First-principles data

Crystal & Space group & Case & Functional & Lattice constant a [angstrom] & Unit-cell parameter c [angstrom] & Average distance from the dopant site to its 6 nearest neighbors [angstrom] & Change in cell volume per atom [%] \\
\hline
tetragonal Lu$_2$CdS$_4$ & I4$_1$/amd & indium replacing lutetium, 1/8 substitution & GGA-PBEsol & 7.744 & 10.94 & 2.633 & -0.170 \\